Simulation summary

Calculations on an O vacancy (charge +1; the missing O was bonded to 3 In and 1 Ga; nearest metals In at 1.8 Å, Ga at 2.0 Å, In at 2.5 Å, In at 2.6 Å and Zn at 3.2 Å) in low-density a-InGaZnO4 (ρ = 5.53 g/cm³) with HSE06 on r²SCAN geometries (remark: not checked against measurements; a learned potential made the glass; this form is never the stable one in HSE06) yield an rms width of the whole ESR spectrum from In, Ga and H hyperfine coupling of 207.5 mT, a residual In, Ga and H hyperfine-induced ESR width without the dominant nucleus (SD of the full spectrum about its centre) of 28.8 mT and a fractional spin participation ratio in a supercell of approximately 170 atoms of 0.051.